DFT results

When [GaF(H2O)5]2+ in water (octahedral, S = 0) is calculated with B3LYP-D4/C-PCM with no outer waters, the length of the Ga–F bond is 1.827 Å, the shortest Ga–OH2 bond length is 2.013 Å and the maximum Ga–O(water) bond length is 2.027 Å.